Computed values

HSE gives PrOI in P4/nmm (remark: 4f levels left out) a calculated minimum direct band gap of 4.71 eV.

GGA-PBE predicts that NbSe2Cl2 in C2/m, monoclinic has an enthalpy of formation of -1.0 eV per atom.